With PBEsol ΔSCF on r2SCAN+rVV10 geometries, we obtain for a surface Ru atom (bonded to 6 Al and 4 Ru, and to Ge and Cl of the adsorbate; 0.2 Å above the adsorbate-free surface's top heavy atom) beside reacted GeCl4 (split into ClGe (on Ru) and 3 × Cl (on Al and Ru)) on bare RuAl(110) (coverage 1.00 per nm²) (remark: its lab check passed, but had no case like this; other products may be lower) an E_B(Ru 3d5/2) − E_B(substrate Ru 3d5/2) of 0.29 eV.